PBEsol predicts that monoclinic CGe2Pb3Si2 [#8] has a calculated bandgap energy of 0.00 eV.
PBEsol predicts that orthorhombic CaIrAg [#74] has a K0 of 119 GPa.
HSE06 gives tetragonal ordered GaP0.5As0.25Sb0.25 [#115] a calculated bandgap energy of 1.27 eV.
HISS predicts that anti-CdI2-type dititanium monoxide (-2% uniaxial strain along [1-100]) (remark: without LO-TO splitting) has a highest phonon wavenumber at q = 0 (without LO–TO splitting) of 520 cm-1.
PBEsol gives rhombohedral Ga7P5As2 [#160] an electron band mass of 0.19 m_0.
HSE06 predicts that orthorhombic La3Tl2 [#71] has a calculated bandgap energy of 0.00 eV.
B1WC gives tetragonal SrBeSi2As4 [#82] a calculated bandgap energy of 0.74 eV.
PET-OMat-S (machine-learned potential) predicts that monoclinic LiAg2NbSeS3 [#8] has a mean atomic volume of 28.5 Å³ per atom.
optPBE-vdW predicts that C14 Be2Mo has a N(E) within ~0.4 eV of EF of 0.307 states/eV per atom.
HSE06 predicts that tetragonal AgInGeSe4 [#82] has a mean atomic volume of 27.0 Å³ per atom.
r²SCAN predicts that orthorhombic ordered Ge0.5Si0.5O2 [#65] (+2% biaxial strain in the (001) plane, other dimensions held) has a ⟨dNN⟩ of 1.825 Å, a smallest first-neighbour distance of germanium of 1.863 Å and a distance from Ge to its farthest first-shell neighbor of 1.970 Å.
r2SCANh predicts that AgBr3 [R-3m] has a calculated lowest direct bandgap of 1.216 eV.
TM predicts that trigonal MgCd5Se6 [#156] has a calculated bandgap energy of 1.02 eV.
PBEsol predicts that trigonal Ru3CuAl2 [#156] (on the lattice of Ag3CuAl2) has a ρ0λ along c of 33.33 10⁻¹⁶ Ω m².
DD-RSH-CAM gives cubic Sr6ZrO8 [#225] a calculated lowest direct bandgap of 6.731 eV.
rSCAN gives RhSn2 [Fm-3m] a N(E) within ~0.2 eV of EF of 0.367 states/eV per atom and an avg. Fermi velocity vF of 8.834 10⁵ m/s.